Compound	Symmetry	System	Method	Remark	Result
Ag2CdZrS4	#121	-1% biaxial strain in the (100) plane	HSE	without LO-TO splitting	highest zone-center phonon frequency 367 cm-1
AgAcPH	#129	+3.6% shear strain between [100] and [001]	SevenNet-0 (machine-learned potential)	-	energy relative to the unstrained cell 3.284 meV/atom; shear stress 1.554 GPa